compound & symmetry & system & theory & remark & result \\
\hline
4H-SiC & P63mc & Al replacing C, 4H, h C site, q=+3, 2 unpaired electrons, Al off-site, akin to an interstitial beside a vacancy & PBEsol (partly with r2SCAN force constants) + T-matrix & not checked against measurements; the defect's scattering is probably a little low; a charged defect's resonance can depend on the cell's size; leaves out scattering by the defect's spin or reorientation; from a small supercell, whose images affect the defect strongly & lowest resonant phonon-scattering frequency (sharp or broad, from the scattering phase shifts) 3.7 THz \\
baddeleyite-type HfO2 & - & Zr-La pair (Zr_Hf–La_Hf), charge -1, atom: O with 1 Zr at 1.97 Å, 1 Hf at 2.07 Å and 1 La at 2.26 Å, 2.0 Å from the defect & r²SCAN & - & Bader charge of O (ground state) -1.28 e; change in the Bader charge of O (from the perfect crystal) 0.01 e \\
alpha-Al2O3 & R-3c & Si-Hf pair (Si_Al–Hf_Al), charge 0, atom: Si with 3 O at 1.72 Å, part of the defect & HSE06 ΔSCF on r2SCAN geometries & such values missed their lab check; the frozen core may make Si's shifts 10 to 20% too large & core-level Si 2p binding-energy shift (relative to Si on Al's site at charge +1) -3.00 eV \\
α-cristobalite SiO2(101) surface with 4.9 single silanol groups per nm² & - & band of the La-O stretch of O bonded to Hf and La (mixed with the skeletal bend at Hf bonded to three N and O; 2 modes per cell) at the reacting site after the step La-O-H* + Hf(NMe2)4 → La-O-Hf(NMe2)3* + HNMe2 (earlier: LaCp3 binds at O-H and loses Cp as CpH, then H2O replaces the grafted group's Cp with OH, releasing CpH (twice)), 1.6 nm² per periodic cell & GGA-PBEsol & such values missed their lab check in r2SCAN+rVV10; another conformer than in r2SCAN+rVV10; other bonds also changed, which the equation doesn't show; the product may have lower forms; less sure, as it couples to atoms that were held & harmonic wavenumber (intensity-weighted mean) 442 cm-1 \\
the aqueous cleavage of the Si-Ge bond of SiH2(OH)-GeH3 (a cluster model of SiGe) by HF with H3O⁺ & - & 3 further explicit waters, etchant at 1 mol/L, its parts already together, associative path & B3LYP-D4/C-PCM & this method missed its lab check; ωB97M-V's barriers for Ge and SiGe are far above those from measured etch rates & Gibbs energy rise at 25 °C (between the two points that set ωB97M-V's barrier) 100.8 kJ/mol \\
gaseous TaCl2(NH2) & - & name: amidodichlorotantalum & binary-encounter-Bethe (BEB) theory on G0W0 levels//ωB97X-D3(BJ) & not checked against measurements; a ground state's spin is unsure; spin-contaminated & peak total electron-impact ionization cross section 15.3 Å²; electron energy at the peak of the ionization cross section 67 eV \\
non-crystalline In-Ga oxide of metal composition In:Ga = 2:1 & - & O atom (bonded to 2 In and 1 Ga; 2.65 Å from the defect) at interstitial H (charge -1; as H on metal; nearest metals In at 2.0 Å, In at 2.0 Å, Ga at 3.0 Å, Ga at 3.2 Å and In at 3.5 Å) & HSE06 on r2SCAN geometries & such values missed their lab check; a learned potential made the glass; usually not the lowest form at this charge; includes a lasting rearrangement of the glass & quadrupole coupling C_Q of ¹⁷O 5.66 MHz \\
SiH4* → SiH3* + H* on Rh(211) precovered with 5.6 Cl/nm² & - & slab cell with a surface area of 1.07 nm² & harmonic transition-state theory on rev-vdW-DF2 & this method missed its lab check on clean surfaces' barriers; an adsorbed state may be short-lived; no saddle, as the path falls straight to the products & log10 of the backward rate constant in s⁻¹ (300 °C, per site at unit coverages) -7.1 \\
AlN (aluminum nitride) & - & vacancy-Mg pair (V_Al–Mg_Al), charge 0, spin 1, about Cs symmetry, nucleus: Al with 4 N at 1.87 to 1.88 Å, 3.81 Å from the atom with the most spin, mean of 2 alike & PBEsol on HSE06 geometries & the ground state is unsure; may be spin-contaminated & quadrupole coupling eQVzz/h of ²⁷Al 2.95 MHz; net spin on the atom (in its Voronoi cell) 0.002 electrons \\
1L-MoS2 & - & one impact of a neutral 25 eV F atom, incidence: normal, impact parameters: 1.44 Å and 1.89 Å (two first-layer S atoms), slab temperature: 0 K, depth origin: topmost host atom, positive downward & r2SCAN molecular dynamics & one trajectory, not a mean & depth of the projectile (at 0.6 fs) -2.91 Å; depth of the projectile (at 4.5 fs) -2.28 Å; depth of the projectile (at 8.4 fs) -1.65 Å; depth of the projectile (at 12.3 fs) -1.02 Å; depth of the projectile (at 16.3 fs) -0.39 Å; depth of the projectile (at 20.8 fs) 0.23 Å \\
an O vacancy near the interface of amorphous Al2O3 on amorphous InGa3Zn2O8 & - & 2.3 Å into the amorphous InGa3Zn2O8 from interface 2, total charge 0, reaction: the O vacancy + H2 → 2 H on its cations & HISS + transition-state theory with a kT/h prefactor & one path at one site in one model; only one step of a longer route, starting from an intermediate; not checked against measurements & log10 of the zero-point-corrected forward rate per second (at 125 °C) 6.9; log10 of the zero-point-corrected forward rate per second (at 400 °C) 9.6; log10 of the zero-point-corrected reverse rate per second (at 125 °C) -7.6; log10 of the zero-point-corrected reverse rate per second (at 400 °C) 1.0 \\
SiMe3(NMe2) adsorbed on bare anatase TiO2(001) & - & adsorbed as the whole molecule, 0.78 per square nanometre & r2SCAN+rVV10 & the clean slab may have lower forms; the real surface's reconstruction is left out & deformation energy of the surface 0.45 eV; deformation energy of the adsorbate 0.34 eV; interaction energy of the deformed adsorbate and surface -2.87 eV; nonlocal dispersion term of the adsorption energy -0.58 eV \\
hydroxylated β-Ga2O3(010), with 5.8 terminal OH and 5.8 bridging OH per nm² & - & C atom (in C4H10AlO; bonded to H, O and 2 C) of the adsorbed product of the step O-H* + AlMe2(OiPr) → O-AlMe(OiPr)* + CH4, coverage 0.73 per nm² & r2SCAN on r2SCAN+rVV10 geometries & the product may have lower forms & Bader charge of C (ground state) 0.49 e; Bader charge of C (with the core hole, counting its charge) -0.57 e; adsorbate's gain of Bader electrons with the core hole (which overstates the charge transfer) 0.14 \\
SiH3 adsorbed on silicon-terminated Mo3Si(110) after deposition of 17.7 at./nm² of silicon & - & slab cell with a surface area of 1.35 nm² & r2SCAN+rVV10//rev-vdW-DF2 & the same calculation in rev-vdW-DF2 missed its lab check on clean surfaces; the search may have missed a lower arrangement of the layer & formation energy (against SiH4(g) and H2(g)) -0.65 eV; change in adsorption energy from the clean surface (positive if weaker) 0.67 eV \\
gas-phase dissociative ionization e⁻ + Hf(NHtBu)(OMe)3 → Hf(OMe)3⁺ + NHtBu + 2 e⁻ & - & - & r2SCAN-D4//ωB97X-D3(BJ) & not checked against measurements & thermochemical threshold energy at 0 K 10.06 eV \\
bare ruthenium (0001) substrate & - & band of the umbrella of CH3 bonded to N (mixed with the antisymmetric deformation of CH3 bonded to N; 2 modes per cell) at the reacting site before the step NMe2* → MeN=CH2* + H* (earlier: NMe2 is adsorbed alone), 1.0 nm² per periodic cell & GGA-PBEsol & not checked against measurements & infrared intensity (per cell, field normal to the surface) 6.2 km/mol \\
rhombohedral perovskite LaAlO3 & - & C replacing La & DD-RSH-CAM & r2SCAN misplaces the host's 4f levels; a charge may not be stable; the host's gap may be too wide; this method missed its lab check & transition level above valence band (-2/-3) 6.19 eV; transition level below conduction band (-2/-3) 0.23 eV \\
GaP (gallium phosphide) & - & vacancy-Te pair (V_P–Te_P), charge 0, atom: P with 4 Ga at 2.34 to 2.36 Å, 3.9 Å from the defect & PBEsol ΔSCF on r2SCAN geometries & such values missed their lab check, which had only other elements; one k-point can split like atoms by about 0.3 eV & core-level P 2p binding-energy shift (relative to the perfect crystal) -0.18 eV \\
fluorinated bixbyite Y2O3(111), with 3.1 bridging F per nm² & - & surface Y atom (bonded to 5 O, and to O of the adsorbate; 1.4 Å below the adsorbate-free surface's top heavy atom; one of 3 alike) beside reacted HCOOH (split into CHO2 (on Y) and H (on O)), coverage 0.52 per nm² & PBEsol ΔSCF on r2SCAN+rVV10 geometries & its lab check passed, but had no case like this; other products may be lower; less sure for a transition metal in a compound & core-level Y 3d5/2 binding-energy shift (relative to the substrate's own line) 0.54 eV \\
Pt_4 cluster supported on a MoSe2 monolayer & - & lowest-energy geometry found, no chemical reaction with the support & HSE06+D3(BJ)//r2SCAN+rVV10 & the same calculation in r2SCAN+rVV10 missed its lab check & binding energy per atom against isolated adatoms (positive if bound) 0.67 eV; binding energy per atom against free atoms (positive if bound) 3.62 eV; energy to split into adsorbed clusters of 2 and 2 atoms 2.51 eV \\
(Sc, P) co-doped monoclinic HfO2 (P21/c) with 6.25% Sc and 6.25% P on the cation sites & - & σ = 0, single SQS configuration, Hf28Sc2P2O64 & LDA & not checked against measurements & shortest edge of the pseudocubic cell 5.079 Å; middle edge of the pseudocubic cell 5.103 Å; longest edge of the pseudocubic cell 5.270 Å \\
protonolysis reaction SiH2I2(g) + CH3C(O)OH(g) → SiH2IOC(CH3)(O)(g) + HI(g) & - & - & ωB97X-D3(BJ) & - & Si-I distance (reacting bond in the first reactant) 2.41 Å; Si-I Mayer bond order (reacting bond in the first reactant) 1.18; Hirshfeld charge on the Si in the first reactant 0.24 e; H-O distance (reacting bond in the second reactant) 0.97 Å; H-O Mayer bond order (reacting bond in the second reactant) 0.95 \\
amorphous phase of In-Ga-Zn-O with 5:1:6 cation stoichiometry & - & O atom (bonded to 2 In and 1 Zn; 2.61 Å from the defect) at an O vacancy with one H 2.7 Å away (charge -1; as H on metal; the missing O was bonded to 1 In, 1 Ga and 1 Zn; the metals nearest to the vacant site are Ga at 1.6 Å, Zn at 1.7 Å, In at 2.3 Å, Zn at 3.2 Å and Zn at 3.7 Å) & r²SCAN & not checked against measurements; a learned potential made the glass; it may ionize in a larger cell; metals trap two of the electrons, and in HSE06 such forms are almost never as stable as charge +1; without the cell's charged background, about 0.2 eV higher per unit of positive charge; with the core hole its sign may differ & initial-state O 1s binding-energy shift (relative to its element's mean in the defect-free film) -0.60 eV; initial-state O 1s binding-energy shift (relative to the same atom without the defect) -0.40 eV \\
wurtzite GaN & P63mc & Fe on Ga's site next to Ge on Ga's site, in its lowest form at each charge & HSE & not checked against measurements & change in formation energy at a hydrostatic volume change of -1.5% (charge +1, Fermi level at the valence band top) 0 meV; change in formation energy at a hydrostatic volume change of +1.5% (charge +1, Fermi level at the valence band top) 0 meV; change in formation energy at -2% biaxial strain in the (001) plane (charge +1, Fermi level at the valence band top) 64 meV; change in formation energy at +2% biaxial strain in the (001) plane (charge +1, Fermi level at the valence band top) 66 meV; change in formation energy at -1% strain under uniaxial stress along [100] in the most favourable orientation (charge +1, Fermi level at the valence band top) 46 meV; change in formation energy at +1% strain under uniaxial stress along [100] in the most favourable orientation (charge +1, Fermi level at the valence band top) 24 meV \\